DFT results

Task: estimate the PBEsol+D3(BJ) result for the neutral O vacancy (next to 1 Si) in ordered Zn2Sn0.5Si0.5O4 (I-4) (28-site supercell, all Δμ = 0 relative to the elemental phases) (remark: doubtful: it includes the strain energy of another functional's geometry).
Answer: ΔEf 5.20 eV

Task: estimate the SCAN result for the (100) face of ordered AlP0.4As0.6 (I-4m2) (d_slab = 7.9 Å).
Answer: CBM depth below vacuum 4.22 eV

Task: estimate the LDA result for the (111) face of L12 LuGa3 (d_slab = 7.2 Å).
Answer: calculated band gap 0.00 eV
Experimentally, bulk LuGa3 (Pm-3m) has a band gap of 0 eV (a metal, no gap).

Q: What does PBE give for the (111) face of α-iron (d_slab = 12.2 Å)?
A: The mean nearest-neighbour (NN) spacing is 2.420 Å, the separation of the film's two opposite outermost atomic planes is 11.33 Å and the minimum nearest-neighbour distance is 2.375 Å.

Q: What does PBEsol give for the neutral Ta vacancy (3-fold site) in ε-tantalum mononitride (P-62m) (36 atoms per supercell)?
A: The density of states within about 0.4 eV of the Fermi energy is 0.212 states/eV per atom.

Task: estimate the PBE result for PtCuAl3 (P3m1).
Answer: mean atomic volume 15.8 Å³ per atom

Task: estimate the PBEsol result for neutral Li in an interstitial position in GeSiN2O (P21) (30-site supercell, all Δμ = 0 relative to the elemental phases).
Answer: ΔEf 0.40 eV

Q: What does PBE give for GaAl2N3 (P-3m1)?
A: The unit-cell parameter a is 2.925 Å and the length of lattice vector c is 14.36 Å.

Task: estimate the BLYP result for the (100) face of gallium bismuthide (P4/nmm) (d_slab = 4.7 Å) (remark: doubtful: it includes the strain energy of another functional's geometry).
Answer: specific surface energy 0.08 J/m2

Task: estimate the PBEsol result for the (010) face of titanium monosilicide (Cmmm) (d_slab = 8.3 Å).
Answer: mean nearest-neighbour (NN) spacing 2.617 Å, separation of the film's two opposite outermost atomic planes 6.160 Å and minimum nearest-neighbour distance 2.616 Å

Task: estimate the LDA result for TiSnSi8C10 (Pm).
Answer: average distance d_avg from Sn to the 4 nearest atoms 2.112 Å and average distance d_avg from Ti to the 4 nearest atoms 1.997 Å

Q: What does PBE give for the (11-20) surface of TlIn (R-3m) (10.4 Å film)?
A: The mean nearest-neighbour (NN) spacing is 3.264 Å, the separation of the film's two opposite outermost atomic planes is 8.641 Å and the minimum nearest-neighbour distance is 3.178 Å.

Task: estimate the r2SCAN result for a Hg atom occupying an In lattice site (next to 3 Ag, 4 Au and 5 Pd) in Pd4Au3Ag2In3 (Imm2) (11.1% Hg doping).
Answer: unit-cell parameter a 4.128 Å, b-axis length 12.40 Å, length of lattice vector c 8.063 Å, mean distance between the dopant and its 12 nearest neighbours 2.913 Å and relative change in volume per atom 0.064 %

Task: estimate the PBEsol result for Al2CS (P3m1).
Answer: wavenumber of the lowest-lying optical phonon at the Brillouin zone centre (negative if imaginary) 143.9 cm-1

Q: What does WC give for Zn2HfGeO6 (R3)?
A: The formation energy is -2.12 eV/atom.

Task: estimate the PBE+D3(BJ) result for a Ge atom occupying an As lattice site in AlAsS2Se2 (P-4) (substituted fraction x = 1/4).
Answer: unit-cell parameter a 6.098 Å, length of lattice vector c 8.223 Å, mean distance between the dopant and its 4 nearest neighbours 2.321 Å and relative change in volume per atom -2.022 %

Q: What does LDA give for HfSn2GeO8 (P-1)?
A: The CBM effective mass is 0.29 m₀.

Q: What does MACE-MPA-0 (machine-learned potential) give for YScSi2O7 (C2)?
A: The mean atomic volume is 12.5 Å³ per atom.

Q: What does PBEsol give for a vanadium atom occupying a Ti lattice site in strontium titanium oxide (P4/mmm) (biaxial ε∥ = +1.5% on (001), 16.7% V)?
A: The unit-cell parameter a is 3.954 Å, the length of lattice vector c is 3.833 Å, the mean distance between the dopant and its 6 nearest neighbours is 1.929 Å and the relative change in volume per atom is -0.581 %.

Q: What does r2SCAN give for GeAs3 (Im-3m)?
A: The calculated band gap is 0.00 eV.

Task: estimate the PBEsol result for the (100) face of PdNiSn2 (Pmn21) (d_slab = 7.7 Å).
Answer: specific surface energy 1.29 J/m2

Q: What does PET-OMat-S (machine-learned potential) give for GaHg (P213)?
A: The formation energy is 0.09 eV/atom.

Task: estimate the AM05 result for the (100) face of ordered W0.5Mo0.5Si2 (C2/m) (d_slab = 15.6 Å).
Answer: WF 4.38 eV

Q: What does PBEsol give for neutral F in an interstitial position in ordered Sn0.75Ge0.25O2 (Pmmm) (24-site supercell, all Δμ = 0 relative to the elemental phases)?
A: The ΔEf is 1.07 eV.

Q: What does MACE-MPA-0 (machine-learned potential) give for the (010) surface of Mn2Fe2Co (Cm) (3.6 Å film)?
A: The specific surface energy is 2.47 J/m2.

Task: estimate the PET-OMAD-S (machine-learned potential) result for K10Au2As3P (P3m1).
Answer: formation energy -0.41 eV/atom

Task: estimate the PBEsol+D3 result for ZnBi2Se4 (R-3m) (remark: doubtful: the gap is so narrow that the bands may be crossed or inverted).
Answer: calculated direct gap Eg,dir 0.083 eV

Q: What does PBE+D3(BJ) give for a two-dimensional crystal of SbAsP2 (P1) (3 layers thick)?
A: The energy of cleavage is 0.73 J/m2.

Q: What does PBEsol give for the (100) face of ordered Hf0.5Zr0.5O2 (Pmmn) (d_slab = 5.4 Å)?
A: The calculated band gap is 2.53 eV.

Task: estimate the PBE result for a Zn atom occupying a Si lattice site (next to 2 Ge, 3 Si and 5 W) in ordered W0.75Mo0.25Ge0.5Si1.5 (Imm2) (8.33% Zn doping).
Answer: density of states within about 0.4 eV of the Fermi energy 0.252 states/eV per atom

Task: estimate the PBE result for the (11-20) face of ordered Si0.5Ge0.5 (P-6m2) (H-passivated thin film, t = 9.8 Å) (remark: doubtful: it includes the strain energy of another functional's geometry).
Answer: surface energy referenced to the bulk and molecular H2 0.249 J/m2

Q: What does r2SCAN+rVV10 give for a sheet of 2H-WTe2 (P63/mmc) (2 layers)?
A: The calculated direct gap Eg,dir is 1.158 eV.